Relaxed structures from a DFT study of Fe on Si's site at the 90° Shockley partial in Si (Fd-3m)

They can include metastable forms and reference structures, such as a clean host or a free molecule. Learned potentials proposed many of the starting structures, and made any amorphous part.

The defect in the dipole's cell (FeSi575, net moment 2 μB), relaxed in r2SCAN:
576
Lattice="18.8433 -18.9121 -0.0004 21.0148 18.9121 -0.0003 0 0 15.3992" pbc="T T T"
Si 16.455 -12.987 0.045
Si 23.084 -12.988 0.047
Si 18.671 -12.2 0.04
Si 25.256 -12.152 0.041
Si 11.935 -9.837 0.03
Si 18.64 -9.839 -0.001
Si 14.173 -9.04 -0.001
Si 9.705 -5.786 0.046
Si 30.756 3.414 0.047
Si 30.734 5.818 0.034
Si 32.96 6.68 0.043
Si 26.26 9.045 0.001
Si 28.495 9.857 0.03
Si 15.159 12.178 0.036
Si 21.752 12.209 0.037
Si 17.334 13.004 0.039
Si 23.967 12.995 0.047
Si 21.005 -16.151 0.1
Si 16.551 -15.348 0.085
Si 7.474 -6.655 0.051
Si 9.694 -3.369 0.068
Si 31.771 -2.839 0.078
Si 5.063 -2.748 0.108
Si 35.353 2.761 0.095
Si 8.647 2.898 0.13
Si 4.339 3.57 0.102
Si 17.232 15.357 0.089
Si 23.867 15.356 0.09
Si 19.41 16.163 0.097
Si 31.307 -0.536 0.247
Si 37.922 -0.393 0.187
Si 2.474 0.403 0.19
Si 35.654 0.401 0.24
Si 4.733 -0.392 0.259
Si 9.089 0.62 0.534
Si 11.361 0.63 1.425
Fe 29.369 -0.568 1.604
Si 15.751 -0.393 1.692
Si 24.723 0.38 1.696
Si 26.439 -3.573 1.845
Si 13.15 -3.47 1.825
Si 19.904 -3.54 1.831
Si 15.451 -2.738 1.821
Si 22.142 -2.736 1.825
Si 22.444 -0.39 1.753
Si 18.016 0.396 1.755
Si 18.292 2.745 1.817
Si 24.996 2.729 1.821
Si 11.777 2.912 1.786
Si 27.304 3.444 1.823
Si 20.53 3.547 1.829
Si 13.992 3.6 1.804
Si 14.052 5.94 1.845
Si 15.292 -9.838 1.928
Si 21.948 -9.841 1.922
Si 28.516 -9.793 1.871
Si 17.524 -9.054 1.919
Si 24.144 -9.032 1.915
Si 30.719 -6.768 1.866
Si 17.559 -6.69 1.878
Si 24.166 -6.686 1.88
Si 13.085 -5.851 1.879
Si 19.792 -5.9 1.871
Si 26.374 -5.917 1.868
Si 28.613 -2.768 1.921
Si 27.352 5.836 1.88
Si 20.635 5.907 1.867
Si 16.259 6.707 1.866
Si 22.87 6.694 1.877
Si 9.684 6.802 1.864
Si 16.278 9.052 1.906
Si 22.9 9.058 1.917
Si 11.895 9.823 1.868
Si 25.133 9.84 1.928
Si 18.475 9.855 1.916
Si 17.691 -16.141 2.018
Si 19.889 -15.349 2.016
Si 13.085 -13.017 1.975
Si 19.785 -12.992 1.971
Si 15.314 -12.211 1.964
Si 21.984 -12.196 1.965
Si 10.814 -9.023 1.956
Si 10.827 -6.618 1.959
Si 32.893 -5.954 1.954
Si 6.317 -5.887 1.981
Si 32.823 -3.616 2.013
Si 6.242 -3.514 2.019
Si 34.964 -2.76 2.019
Si 8.464 -2.647 2.029
Si 31.94 2.669 2.008
Si 5.437 2.769 2.037
Si 34.171 3.52 2.007
Si 7.566 3.661 2.042
Si 7.506 5.993 1.971
Si 29.601 6.628 1.952
Si 29.611 9.033 1.956
Si 18.435 12.21 1.958
Si 25.106 12.213 1.966
Si 20.635 13.002 1.967
Si 20.527 15.358 2.012
Si 22.725 16.15 2.021
Si 1.401 -0.401 2.106
Si 34.501 -0.43 2.146
Si 39.004 0.41 2.098
Si 5.802 0.422 2.208
Si 32.148 0.305 2.29
Si 8.084 -0.31 2.393
Si 12.378 -0.301 3.42
Si 27.982 0.179 3.415
Si 25.701 -0.417 3.646
Si 14.673 0.409 3.592
Si 12.025 -2.643 3.741
Si 19.095 -0.399 3.685
Si 21.356 0.404 3.686
Si 28.398 2.568 3.729
Si 15.001 2.753 3.72
Si 21.62 2.756 3.749
Si 17.224 3.541 3.745
Si 23.885 3.536 3.749
Si 10.775 3.761 3.737
Si 18.634 -9.845 3.849
Si 25.222 -9.827 3.844
Si 20.848 -9.053 3.842
Si 27.419 -9.054 3.802
Si 14.166 -9.048 3.849
Si 14.197 -6.666 3.809
Si 20.875 -6.696 3.803
Si 27.419 -6.735 3.792
Si 29.635 -6.061 3.793
Si 16.452 -5.9 3.797
Si 23.087 -5.896 3.799
Si 29.631 -3.755 3.784
Si 16.553 -3.536 3.752
Si 23.179 -3.544 3.763
Si 25.39 -2.755 3.753
Si 18.816 -2.749 3.752
Si 17.325 5.898 3.785
Si 23.978 5.9 3.795
Si 10.779 6.066 3.776
Si 12.997 6.747 3.774
Si 19.541 6.698 3.796
Si 26.234 6.661 3.805
Si 26.259 9.047 3.848
Si 12.996 9.07 3.793
Si 19.57 9.057 3.835
Si 15.192 9.847 3.831
Si 21.786 9.848 3.846
Si 21.004 -16.153 3.949
Si 16.545 -15.353 3.933
Si 16.45 -12.992 3.894
Si 23.081 -12.993 3.896
Si 18.666 -12.205 3.889
Si 25.253 -12.16 3.89
Si 11.927 -9.851 3.88
Si 7.474 -6.656 3.9
Si 9.704 -5.786 3.896
Si 9.695 -3.369 3.918
Si 35.345 2.757 3.941
Si 30.71 3.368 3.904
Si 30.71 5.788 3.89
Si 32.943 6.66 3.895
Si 28.494 9.856 3.879
Si 15.154 12.184 3.872
Si 21.751 12.209 3.886
Si 17.331 13.006 3.885
Si 23.967 12.995 3.895
Si 17.228 15.359 3.937
Si 23.867 15.356 3.938
Si 19.406 16.163 3.939
Si 31.754 -2.877 3.971
Si 5.063 -2.749 3.956
Si 37.896 -0.396 4.006
Si 2.474 0.401 4.036
Si 35.613 0.392 4.045
Si 8.649 2.898 3.979
Si 4.337 3.567 3.951
Si 4.733 -0.393 4.108
Si 31.237 -0.611 4.341
Si 9.092 0.62 4.384
Si 29 -0.636 5.313
Si 11.364 0.631 5.275
Si 15.75 -0.391 5.543
Si 22.398 -0.389 5.625
Si 18.015 0.396 5.605
Si 24.649 0.4 5.582
Si 11.778 2.913 5.636
Si 28.519 -9.799 5.723
Si 30.736 -6.788 5.725
Si 17.556 -6.691 5.729
Si 24.156 -6.701 5.727
Si 13.084 -5.852 5.729
Si 19.788 -5.901 5.723
Si 26.36 -5.933 5.711
Si 26.418 -3.599 5.676
Si 13.15 -3.47 5.675
Si 19.893 -3.542 5.686
Si 28.631 -2.916 5.686
Si 15.451 -2.737 5.671
Si 22.126 -2.738 5.684
Si 18.291 2.746 5.666
Si 24.973 2.742 5.678
Si 27.28 3.448 5.663
Si 20.529 3.548 5.678
Si 13.993 3.6 5.654
Si 27.343 5.84 5.722
Si 14.053 5.94 5.694
Si 20.634 5.907 5.716
Si 16.26 6.707 5.714
Si 22.869 6.694 5.724
Si 9.686 6.797 5.715
Si 11.902 9.808 5.723
Si 13.089 -13.016 5.825
Si 19.782 -12.996 5.82
Si 15.316 -12.208 5.813
Si 21.98 -12.202 5.815
Si 15.292 -9.838 5.778
Si 21.942 -9.848 5.771
Si 17.523 -9.054 5.769
Si 10.812 -9.025 5.806
Si 24.137 -9.043 5.764
Si 10.826 -6.619 5.809
Si 32.912 -5.975 5.811
Si 6.316 -5.887 5.829
Si 7.507 5.991 5.821
Si 29.594 6.625 5.803
Si 29.608 9.032 5.805
Si 16.278 9.053 5.751
Si 22.899 9.058 5.765
Si 25.131 9.841 5.776
Si 18.476 9.854 5.764
Si 18.435 12.209 5.804
Si 25.106 12.214 5.814
Si 20.634 13.002 5.815
Si 17.687 -16.144 5.864
Si 19.886 -15.352 5.864
Si 32.85 -3.644 5.874
Si 6.243 -3.514 5.868
Si 34.979 -2.756 5.875
Si 8.464 -2.648 5.879
Si 1.388 -0.403 5.945
Si 38.984 0.404 5.929
Si 31.952 2.663 5.858
Si 5.437 2.768 5.886
Si 34.174 3.525 5.856
Si 7.567 3.66 5.892
Si 20.527 15.359 5.857
Si 22.725 16.149 5.868
Si 34.592 -0.411 6.022
Si 5.804 0.421 6.056
Si 8.085 -0.31 6.241
Si 32.309 0.322 6.176
Si 12.381 -0.301 7.272
Si 28.025 0.307 7.298
Si 14.678 0.41 7.447
Si 19.08 -0.397 7.545
Si 25.739 -0.402 7.471
Si 27.421 -6.736 7.636
Si 29.64 -6.061 7.641
Si 16.451 -5.899 7.648
Si 23.094 -5.889 7.647
Si 29.649 -3.76 7.619
Si 16.55 -3.536 7.605
Si 23.197 -3.533 7.609
Si 18.81 -2.749 7.607
Si 25.417 -2.746 7.591
Si 12.027 -2.643 7.592
Si 21.332 0.409 7.554
Si 28.396 2.648 7.593
Si 15.001 2.756 7.573
Si 21.611 2.76 7.604
Si 17.226 3.541 7.596
Si 23.874 3.546 7.607
Si 10.774 3.758 7.587
Si 17.326 5.898 7.635
Si 23.972 5.908 7.648
Si 10.78 6.063 7.628
Si 12.999 6.742 7.627
Si 19.543 6.696 7.648
Si 13.001 9.062 7.65
Si 16.455 -12.988 7.743
Si 23.081 -12.994 7.745
Si 18.67 -12.202 7.739
Si 25.253 -12.161 7.74
Si 11.929 -9.847 7.729
Si 18.636 -9.841 7.698
Si 25.223 -9.828 7.693
Si 27.419 -9.054 7.65
Si 14.168 -9.046 7.698
Si 20.851 -9.049 7.691
Si 7.473 -6.654 7.749
Si 14.197 -6.665 7.659
Si 20.881 -6.691 7.653
Si 9.704 -5.785 7.746
Si 30.717 5.796 7.739
Si 26.229 6.666 7.653
Si 32.948 6.666 7.744
Si 26.257 9.049 7.695
Si 19.57 9.056 7.685
Si 15.198 9.836 7.684
Si 21.787 9.846 7.696
Si 28.493 9.858 7.728
Si 15.167 12.169 7.727
Si 21.751 12.207 7.734
Si 17.34 13.002 7.737
Si 23.967 12.993 7.745
Si 21.003 -16.153 7.796
Si 16.553 -15.348 7.783
Si 9.695 -3.369 7.768
Si 31.774 -2.888 7.813
Si 5.063 -2.749 7.804
Si 35.356 2.761 7.791
Si 8.647 2.897 7.83
Si 30.726 3.38 7.752
Si 4.337 3.566 7.8
Si 17.241 15.355 7.787
Si 23.867 15.354 7.787
Si 19.417 16.161 7.792
Si 37.935 -0.394 7.871
Si 2.471 0.4 7.876
Si 35.676 0.403 7.919
Si 4.731 -0.394 7.951
Si 31.324 -0.607 8.181
Si 9.09 0.619 8.234
Si 29.07 -0.622 9.125
Si 11.361 0.63 9.125
Si 15.754 -0.392 9.401
Si 24.678 0.404 9.421
Si 26.435 -3.588 9.518
Si 13.15 -3.469 9.526
Si 19.901 -3.539 9.535
Si 28.65 -2.898 9.513
Si 15.452 -2.737 9.524
Si 22.136 -2.734 9.53
Si 22.419 -0.386 9.469
Si 18.021 0.397 9.471
Si 18.292 2.747 9.521
Si 24.979 2.75 9.526
Si 11.777 2.913 9.487
Si 20.531 3.547 9.537
Si 27.277 3.487 9.524
Si 13.991 3.603 9.508
Si 15.295 -9.834 9.628
Si 21.946 -9.844 9.621
Si 28.519 -9.799 9.572
Si 17.526 -9.051 9.618
Si 24.142 -9.038 9.613
Si 30.737 -6.788 9.576
Si 17.559 -6.688 9.578
Si 24.164 -6.694 9.574
Si 19.792 -5.898 9.573
Si 26.369 -5.925 9.555
Si 13.085 -5.85 9.58
Si 14.051 5.944 9.552
Si 20.635 5.907 9.571
Si 27.341 5.864 9.578
Si 16.26 6.705 9.566
Si 22.87 6.693 9.583
Si 9.685 6.798 9.565
Si 16.279 9.049 9.606
Si 22.899 9.058 9.619
Si 11.902 9.809 9.575
Si 25.133 9.836 9.63
Si 18.477 9.852 9.616
Si 17.696 -16.14 9.714
Si 19.892 -15.348 9.714
Si 13.094 -13.011 9.673
Si 19.787 -12.992 9.669
Si 15.32 -12.205 9.663
Si 21.984 -12.198 9.664
Si 10.814 -9.02 9.655
Si 10.827 -6.616 9.659
Si 32.917 -5.984 9.658
Si 6.315 -5.886 9.68
Si 32.864 -3.654 9.718
Si 6.24 -3.513 9.718
Si 34.99 -2.758 9.721
Si 8.462 -2.647 9.729
Si 31.964 2.664 9.707
Si 5.435 2.768 9.736
Si 34.183 3.53 9.704
Si 7.565 3.659 9.742
Si 7.506 5.991 9.671
Si 29.597 6.634 9.651
Si 29.61 9.038 9.654
Si 18.439 12.206 9.657
Si 25.105 12.211 9.666
Si 20.638 13 9.666
Si 20.533 15.356 9.709
Si 22.73 16.149 9.719
Si 1.411 -0.402 9.798
Si 39.022 0.412 9.784
Si 34.624 -0.41 9.871
Si 5.796 0.42 9.905
Si 32.346 0.323 10.03
Si 8.08 -0.31 10.091
Si 12.376 -0.301 11.121
Si 28.065 0.325 11.103
Si 25.779 -0.395 11.31
Si 14.671 0.409 11.295
Si 25.431 -2.737 11.433
Si 12.024 -2.643 11.442
Si 19.112 -0.398 11.404
Si 21.382 0.403 11.421
Si 28.409 2.661 11.434
Si 15 2.753 11.422
Si 17.224 3.542 11.448
Si 10.773 3.761 11.438
Si 18.641 -9.837 11.548
Si 25.225 -9.824 11.542
Si 14.172 -9.042 11.548
Si 20.855 -9.045 11.541
Si 27.421 -9.048 11.499
Si 14.2 -6.661 11.509
Si 20.887 -6.687 11.501
Si 27.425 -6.728 11.483
Si 29.642 -6.044 11.488
Si 16.456 -5.896 11.499
Si 23.101 -5.883 11.494
Si 29.657 -3.741 11.462
Si 16.558 -3.533 11.455
Si 23.208 -3.527 11.455
Si 18.822 -2.747 11.459
Si 21.625 2.756 11.459
Si 23.889 3.534 11.468
Si 17.325 5.899 11.488
Si 23.98 5.9 11.504
Si 10.778 6.067 11.479
Si 19.541 6.699 11.499
Si 26.235 6.661 11.518
Si 12.994 6.755 11.483
Si 12.993 9.079 11.512
Si 19.571 9.057 11.537
Si 15.196 9.837 11.536
Si 21.787 9.848 11.548
Si 21.004 -16.152 11.649
Si 16.562 -15.342 11.632
Si 16.461 -12.982 11.593
Si 23.082 -12.992 11.596
Si 18.675 -12.197 11.588
Si 25.254 -12.158 11.59
Si 11.932 -9.841 11.578
Si 7.473 -6.654 11.599
Si 9.704 -5.785 11.596
Si 9.694 -3.368 11.617
Si 35.368 2.768 11.638
Si 30.735 3.396 11.593
Si 30.723 5.808 11.584
Si 32.954 6.673 11.592
Si 26.259 9.046 11.554
Si 28.494 9.859 11.579
Si 15.166 12.169 11.581
Si 21.751 12.209 11.588
Si 17.34 13 11.588
Si 23.968 12.994 11.597
Si 17.244 15.351 11.636
Si 23.867 15.355 11.64
Si 19.419 16.16 11.641
Si 31.792 -2.892 11.652
Si 5.063 -2.748 11.657
Si 37.962 -0.392 11.714
Si 2.471 0.401 11.738
Si 8.646 2.899 11.68
Si 4.337 3.567 11.651
Si 4.731 -0.393 11.809
Si 35.719 0.414 11.754
Si 31.353 -0.61 12.009
Si 9.087 0.62 12.083
Si 29.106 -0.592 12.936
Si 11.359 0.63 12.975
Si 15.75 -0.392 13.243
Si 22.49 -0.39 13.341
Si 18.015 0.397 13.309
Si 24.794 0.38 13.316
Si 11.776 2.912 13.336
Si 28.517 -9.789 13.424
Si 17.565 -6.684 13.428
Si 24.167 -6.689 13.423
Si 30.715 -6.739 13.448
Si 19.799 -5.894 13.423
Si 26.372 -5.916 13.401
Si 13.085 -5.85 13.429
Si 26.442 -3.578 13.364
Si 13.149 -3.469 13.374
Si 19.914 -3.535 13.386
Si 28.651 -2.864 13.352
Si 15.451 -2.737 13.372
Si 22.156 -2.732 13.383
Si 18.292 2.746 13.368
Si 25.005 2.733 13.387
Si 27.306 3.447 13.394
Si 20.531 3.548 13.383
Si 13.991 3.6 13.355
Si 27.355 5.839 13.44
Si 14.052 5.939 13.397
Si 20.635 5.908 13.419
Si 16.258 6.707 13.417
Si 22.87 6.694 13.43
Si 9.685 6.805 13.416
Si 11.891 9.845 13.437
Si 13.103 -12.998 13.522
Si 19.786 -12.992 13.52
Si 15.327 -12.197 13.512
Si 21.983 -12.197 13.515
Si 15.3 -9.828 13.477
Si 21.948 -9.842 13.471
Si 10.816 -9.02 13.505
Si 17.531 -9.047 13.468
Si 24.144 -9.034 13.462
Si 10.827 -6.616 13.508
Si 32.913 -5.979 13.51
Si 6.316 -5.887 13.531
Si 31.98 2.699 13.543
Si 7.507 5.996 13.522
Si 29.603 6.635 13.502
Si 29.611 9.039 13.504
Si 16.278 9.052 13.458
Si 22.9 9.058 13.468
Si 25.133 9.84 13.481
Si 18.476 9.854 13.467
Si 18.437 12.208 13.509
Si 25.106 12.213 13.517
Si 20.635 13.003 13.518
Si 17.692 -16.141 13.568
Si 19.89 -15.349 13.566
Si 32.858 -3.653 13.568
Si 6.242 -3.514 13.569
Si 34.987 -2.761 13.566
Si 8.463 -2.647 13.579
Si 5.437 2.77 13.587
Si 34.198 3.546 13.55
Si 7.566 3.663 13.592
Si 20.528 15.359 13.563
Si 22.727 16.151 13.573
Si 1.399 -0.401 13.659
Si 34.674 -0.406 13.691
Si 39.001 0.409 13.652
Si 5.801 0.422 13.758
Si 32.434 0.372 13.8
Si 8.082 -0.31 13.942
Si 12.376 -0.301 14.969
Si 28.381 0.222 15.072
Si 14.672 0.409 15.143
Si 19.098 -0.398 15.237
Si 25.947 -0.427 15.218
Si 21.36 0.404 15.241
Si 27.421 -6.708 15.337
Si 16.455 -5.897 15.347
Si 23.107 -5.883 15.346
Si 16.556 -3.534 15.302
Si 23.223 -3.527 15.311
Si 18.818 -2.748 15.302
Si 25.455 -2.741 15.295
Si 12.025 -2.643 15.291
Si 28.473 2.623 15.309
Si 15 2.753 15.271
Si 21.623 2.756 15.302
Si 17.224 3.541 15.295
Si 23.888 3.536 15.308
Si 10.773 3.76 15.287
Si 17.325 5.898 15.336
Si 23.979 5.901 15.349
Si 10.778 6.066 15.327
Si 12.996 6.747 15.325
Si 19.541 6.699 15.347
Si 12.996 9.069 15.348
Si 25.227 -9.816 15.393
Si 20.855 -9.046 15.391
Si 27.423 -9.034 15.351
Si 14.2 -6.66 15.358
Si 20.89 -6.686 15.352
Si 29.614 -5.959 15.364
Si 29.607 -3.616 15.362
Si 26.236 6.659 15.363
Si 19.571 9.058 15.387
Si 15.193 9.843 15.387
Si 21.787 9.848 15.397
